Computed values

| compound | symmetry | case | theory | lattice constant a [Å] | lattice constant b [Å] | lattice constant c [Å] | density [g/cm³] | mean distance to the nearest neighbour [Å] | shortest distance from O to its first shell of neighbours [Å] |
|---|---|---|---|---|---|---|---|---|---|
| TaNbO₄ | No. 14 | -3% [100] uniaxial strain | DFT-r2SCAN | 5.558 | 5.040 | 5.675 | 8.013 | 1.999 | 1.997 |